Calculated properties

Formula; Symmetry; Case; Method; Remark; Result; measured
ordered WS1.5Se0.5; #156; -; PBE+D3(BJ); -; calculated band gap 0.8 eV; -
Rb3HI2; #123; -; HSE06@PBE; -; calculated band gap 4.2 eV; -
cubic perovskite LaAlO3; -; -4.5% strain along [111], no Poisson relaxation; LDA; without LO-TO splitting; highest zone-center phonon frequency 775 cm-1; -
GeSiO4; P-421m; on the lattice of SnSiO4; GGA-PBE; doubtful; static dielectric constant 70; -
wurtzite CdSe; #186; -; Stillinger-Weber (force field); -; "shear modulus (Hill average) 31.29 GPa; Young's modulus (Hill average) 78.56 GPa; elastic constant C11 97.10 GPa; elastic constant C12 33.84 GPa; elastic constant C13 29.65 GPa; elastic constant C33 101.3 GPa"; shear modulus = 15.3 GPa, Young's modulus = 42 GPa, C11 = 70.46 GPa (hexagonal, single crystal, 298 K), C12 = 45.2 GPa (single crystal, 298 K), C13 = 39.3 GPa (single crystal, 298 K), C33 = 83.6 GPa (hexagonal, single crystal, constant electric field)
InBSbAs; Pmm2; -; GGA-PBE; -; "density 5.673 g/cm³; mean distance to the nearest neighbour 2.309 Å; lattice constant a 3.409 Å; lattice constant b 4.074 Å; lattice constant c 6.793 Å; mean distance from the B site to its 4 nearest neighbours 2.232 Å"; -
Y5N3P2; #166; -; LDA; -; volume 17 Å³/atom; -
MgZn4O5; R3m; -; MACE-MPA-0 (machine-learned potential); -; lowest optical phonon at the zone centre (negative if imaginary) 59.01 cm⁻¹; -
PtCoNiSi6; #44; -; MS2; doubtful: it includes the strain energy of another functional's geometry; formation energy -0.3 eV/atom; -
ordered NiS0.5Se0.5; #187; pressure: 3 GPa; PBE+SOC; -; "density of states within about 0.2 eV of the Fermi level 0.608 states/eV per atom; mean Fermi velocity 3.804 10⁵ m/s"; -
Ga3PAs2; #119; -; GGA-PBEsol; -; hole mass (harmonic mean over directions) 0.120 m_e; -
MnMo3P4; #187; pressure: 5 GPa; revPBE; -; "density of states within about 0.2 eV of the Fermi level 0.459 states/eV per atom; spin polarisation near the Fermi level 7.87 %; largest spin moment on one atom 0.825 μB"; -